coordination of the C<sub>5</sub>H<sub>7</sub>O<sub>2</sub>⁻ anion to [Au(H<sub>2</sub>O)<sub>2</sub>]⁺ in water to yield neutral [Au(C<sub>5</sub>H<sub>7</sub>O<sub>2</sub>)(H<sub>2</sub>O)] and release one H<sub>2</sub>O (ligand, in any protonation state: acetylacetonate) was studied in LC-ωPBE-D3(BJ)/SMD//B3LYP-D4 with no outer waters (remark: the same calculation in ωB97M-V/SMD missed its lab check; the method's mean absolute error on like measurements is 8.8 log units), where its log10 of the stability constant at 25 °C equals 20.2.
Within r2SCAN+rVV10//rev-vdW-DF2, the reaction Al(acac)(CH3)* → Al(CH3)* + acac* on Mo(110) (acac: acetylacetonate) (remark: the same calculation in rev-vdW-DF2 missed its lab check; DFT didn't follow the whole path) is found to have a forward barrier E<sub>a</sub>,fwd, referenced to the adsorbed reactant of 0.82 eV.
Within r2SCAN+rVV10 on rescaled rev-vdW-DF2 geometries, substitutional Sn at a top-layer Si site of the Si-terminated CoSi<sub>2</sub>(111) surface (remark: the same calculation in rev-vdW-DF2 missed its lab check on pure metals; the thin clean slab is slightly more stable with its upper planes slid) is found to have a ΔE<sub>sub</sub> for host + α-Sn(s) → Sn-substituted host + Si(s) of 0.00 eV and a solute segregation energy (zero at the corresponding site 6.1 Å deep, negative where this site is more stable) of -1.85 eV.
Within optB88-vdW//r2SCAN+rVV10, the reaction HfCl4 → HfCl3* + Cl* at a full inhibitor layer of bis(dimethylamino)dimethylsilane (bound by SiMe2(NMe2)2 + H* → SiC4H12N* + C2H7N; 1.7 per nm²) on amorphous HfO2 with 6.7 OH per nm² (1.19 nm² cell) (remark: not checked against measurements; includes a rearrangement of the surface; one patch of a glass that a learned potential made) is found to have a saddle-point energy relative to the isolated reactants of -1.06 eV, an activation energy from the adsorbed state of 1.07 eV, a transition-state energy difference between the inhibited and uninhibited surfaces (inhibited − uninhibited, each at its best site) of 0.94 eV and a reaction energy from the separated reactants to the adsorbed products of -1.17 eV.
Within r2SCAN ΔSCF, a Zn atom (neighbours O at 1.89, 1.89 and 1.91 Å; nearest metal Ga at 2.99 Å; 2.59 Å from the defect) at an O vacancy (charge +2; the missing O was bonded to 2 In and 1 Zn; nearest metals In at 2.2 Å, In at 2.4 Å, Zn at 2.6 Å, Zn at 3.7 Å and Zn at 3.7 Å) in low-density amorphous structure of InGaZnO<sub>4</sub> at 5.53 grams per cubic centimetre (remark: not checked against measurements; a learned potential made the glass; without the cell's charged background, about 0.2 eV higher per unit of positive charge) is found to have a ΔBE(Zn 2p) relative to the Zn mean in the defect-free film of 0.76 eV.
Zr on the In site in bixbyite indium oxide (Ia-3, No. 206) (In site with C2 symmetry, charge state +1, free-carrier scattering neglected, defect concentration 1 × 10²⁰ cm⁻³) was studied in r2SCAN + T-matrix and Boltzmann transport (remark: this method missed its lab check on dopants that give free carriers), where its lattice thermal conductivity at 300 K with defect scattering from the mass difference only equals 13.4 W/m-K.
YPd<sub>3</sub>S<sub>4</sub> (Pm-3n, No. 223) (geometry optimized at the r²SCAN level) was studied in HSE06 + Boltzmann transport with a constant mean free path (remark: not checked against measurements), where its transverse orbital magnetoresistance Δρ/ρ at Bλ = 100 T nm (averaged over three axes) equals 3.1 %, its transverse orbital magnetoresistance Δρ/ρ at Bλ = 1000 T nm (averaged over three axes) equals 70 %, its three-axis-averaged longitudinal orbital magnetoresistance at Bλ = 100 T·nm equals 1.7 % and its three-axis-averaged longitudinal orbital magnetoresistance at Bλ = 1000 T·nm equals 17 %.
the gas-phase dissociative ionization e⁻ + SnCl2(NMe2) → SnCl2⁺ + NMe2 + 2 e⁻ was studied in PBE0-D3(BJ)//ωB97X-D3(BJ) (remark: not checked against measurements), where its E<sub>th</sub> (thermochemical, 0 K) equals 10.90 eV.
wurtzite AlN with Sc on 25% of the cation sites ((0001) film at +2% biaxial strain, one quasi-random Al36Sc12N48 cell, uniform polarization reversal through the layered hexagonal structure) was studied in r2SCAN meta-GGA (remark: the same calculation in r2SCAN+rVV10 missed its lab check; real films switch at far lower fields), where its intrinsic switching field from the maximum slope of the energy path, forward equals 18.9 MV/cm and its homogeneous-switching coercive field from the path's steepest slope, backward equals 18.3 MV/cm.
the gas-phase reaction HfCpCl3 + Si(CH3)(OSiH3)3 → Hf(CH3)Cl3 + Si(OSiH3)3(cyclo[CHCHCHCHCH]) (second reactant: a molecular model of a methyl; surface modeled: a low-k organosilicate) was studied in PBE0-D3(BJ)//ωB97X-D3(BJ) (remark: not checked against measurements; another of the model's groups binds in the highest saddle, which may lie too low; part of the path wasn't followed, so the barrier may be higher), where its enthalpy barrier at 298 K with respect to the free reactants on the singlet potential energy surface equals 220.6 kJ mol⁻¹.
Within rev-vdW-DF2, CH<sub>3</sub>CCHCCH<sub>3</sub> adsorbed on the Co/Si-terminated CoSi(100) surface is found to have a nearest-neighbour C_ads–Si_surf distance of 1.89 angstrom, a nearest-neighbour C_ads–Co_surf distance of 2.05 angstrom and a longest C-C bond length in the adsorbate of 1.53 angstrom.
Within ωB97X-D3(BJ), gaseous Mo(OH)4⁺ (doublet, cation of: tetrahydroxomolybdenum) is found to have a distance from the Mo centre to the nearest ligand O atom of 1.807 angstrom, a longest Mo–O distance from the central atom to a ligand of 1.819 angstrom, a smallest O–Mo–O valence angle of 102 degrees and a maximum O-Mo-O angle of 113 degrees.